DFT-r2SCAN predicts that Br replacing As in zinc-blende aluminum arsenide [F4̄3m] has a shortest Br–Al separation, defect charge +2 of 2.72 angstrom, a Δr(Br) from the lattice site, q = +2 of 0.04 angstrom, a shortest Br–Al separation, defect charge +1 of 2.64 angstrom, a Δr(Br) from the lattice site, q = +1 of 0.12 angstrom, a shortest Br–Al separation, defect charge 0 of 2.64 angstrom and a Δr(Br) from the lattice site, q = 0 of 0.09 angstrom.